DFT results

A neutral vacant C site (VC) (site 3 of 5) in Si6C5Ge [#6] (24-atom cell, μi = μi(pure element)) was studied in SevenNet-l3i5 (machine-learned potential), where its defect formation enthalpy ΔHf equals 2.52 eV.

Ti-site Nb (NbTi) in GaTi2N [#194] (1 out of 16) was studied in LDA, where its N(E) within ~0.4 eV of EF equals 0.437 states/eV per atom.